Within vdW-DF-C09, a (11$\bar{2}$0)-oriented hexagonal CoPdNi$_{2}$ surface (P$\bar{6}$m2, no. 187) (t$_{film}$ = 5.1 Å) is found to have an E$_{vac}$ − E$_{F}$ of 4.43 eV.